Computed values

MgZr2Pt (P4mm), (110) surface, 4.7 Å film by EAM (force field) -> surface energy 1.40 J/m2
tetragonal Co5 Mn1 (P4/mmm, No. 123), (110) surface plane, 3.4 Å slab by HSE03 (remark: doubtful: it includes the strain energy of another functional's geometry) -> surface energy 1.46 J/m2
tetragonal Al3 Co2 Pd1 (P4/mmm, No. 123), (110) surface plane, 4.0 Å slab by HSE12s (remark: doubtful: it includes the strain energy of another functional's geometry) -> surface energy 0.68 J/m2
orthorhombic ordered Mg0.4Cd0.6Se0.4Te0.6 (Imm2, No. 44), (010) surface plane, 6.7 Å slab by PET-MAD-S 1.6+D3(BJ) (machine-learned potential) -> surface energy 0.49 J/m2
monoclinic ordered Hf0.4Zr0.6C (C2/m, No. 12), (100) surface plane, 19.0 Å slab by HISS (remark: doubtful: it includes the strain energy of another functional's geometry) -> surface energy 4.30 J/m2
monoclinic C1 F1 La1 N2 (P21/m, No. 11), (110) surface plane, 6.3 Å slab by rev-vdW-DF2 (remark: doubtful: it includes the strain energy of another functional's geometry) -> surface energy 0.71 J/m2
monoclinic Ni2 Ti3 Zr2 (C2/m, No. 12), (110) surface plane, 14.3 Å slab by LDA (remark: doubtful: it includes the strain energy of another functional's geometry) -> surface energy 2.55 J/m2
hexagonal C1 In1 Ti1 V1 (P63mc, No. 186), (11-20) surface plane, 6.1 Å slab by HSE06 (remark: doubtful: it includes the strain energy of another functional's geometry) -> surface energy 2.24 J/m2
LiNbO3-type magnesium titanium trioxide (R3c, No. 161), (11-20) surface plane, 5.1 Å slab by rigid-ion Morse (force field) -> surface energy 1.69 J/m2
monoclinic Au8 Ga3 Sn2 (C2/m, No. 12), (100) surface plane, 13.4 Å slab by PBEsol -> surface energy 0.78 J/m2
tetragonal Ge1 Zr2 (I4/mmm, No. 139), (100) surface plane, 3.9 Å slab by r²SCAN+rVV10 -> surface energy 2.02 J/m2
orthorhombic Eu1 Ni1 Si2 (Cmcm, No. 63), (001) surface plane, 6.0 Å slab by CHGNet 0.3.0 (machine-learned potential) (remark: not the ground state) -> surface energy 0.91 J/m2
Ti4BiN2S (P-6m2), (11-20) surface, 8.0 Å film by HSE12 (remark: doubtful: it includes the strain energy of another functional's geometry) -> surface energy 1.41 J/m2
orthorhombic Pd1 Sb1 Zr1 (Pnma, No. 62), (001) surface plane, 11.9 Å slab by mBEEF (remark: doubtful: it includes the strain energy of another functional's geometry) -> surface energy 1.50 J/m2
orthorhombic Fe1 Pt2 Zr5 (Pbam, No. 55), (100) surface plane, 10.7 Å slab by rMS-RPBEl (remark: doubtful: it includes the strain energy of another functional's geometry) -> surface energy 1.48 J/m2
trigonal Bi1 Br6 Cd1 Cs1 (P312, No. 149), (11-20) surface plane, 3.6 Å slab by HSE06 -> surface energy 0.11 J/m2
orthorhombic La3 Ni2 Si3 (Cmcm, No. 63), (001) surface plane, 7.6 Å slab by PBEsol -> surface energy 1.40 J/m2
orthorhombic Ge1 Si5 V1 W2 (Fmm2, No. 42), (010) surface plane, 20.4 Å slab by vdW-DF-C09 (remark: doubtful: it includes the strain energy of another functional's geometry) -> surface energy 2.84 J/m2
monoclinic Fe1 Si2 Zr2 (C2/m, No. 12), (010) surface plane, 5.8 Å slab by PBEsol -> surface energy 2.67 J/m2
tetragonal Rh2 Ti2 Y1 (I4/mmm, No. 139), (100) surface plane, 8.4 Å slab by r²SCAN -> surface energy 1.79 J/m2
orthorhombic In2 P4 Sr3 (Pnnm, No. 58), (001) surface plane, 4.3 Å slab by r²SCAN+D4 -> surface energy 0.85 J/m2
monoclinic Ca1 Cl6 Cs1 Mn1 (C2, No. 5), (100) surface plane, 6.9 Å slab by PBEsol -> surface energy 0.13 J/m2
BeHg5Te6 (Cm), (010) surface, 20.2 Å film by r²SCAN -> surface energy 0.13 J/m2
δ-lithium metaaluminate, (110) surface plane, 6.9 Å slab by rigid-ion Morse (force field) -> surface energy 2.45 J/m2